DFT results

reaction CH$_3$OH* → CH$_2$OH* + H* on Rh(211) precovered with 1.7 hfac per nm², 1.78 nm² cell, hfac: hexafluoroacetylacetonate by optB88-vdW//rev-vdW-DF2 (remark: the same calculation in rev-vdW-DF2 missed its lab check on clean surfaces' barriers; the layer has a lower arrangement that the search missed; the layer rearranges into a higher form than its reference, and a lower one may exist; the search may have missed a lower arrangement of the layer; the clean surface's cell may differ in width) → ΔE$_{TS}$ relative to the clean surface (gas-phase reference for both) -0.30 eV
gaseous TeMe(NHtBu), name: (tert-butylamido)(methyl)tellurium by ωB97M-V//ωB97X-D3(BJ) (remark: the ion is at best metastable) → ΔE for cation relaxation from the neutral equilibrium structure -0.57 eV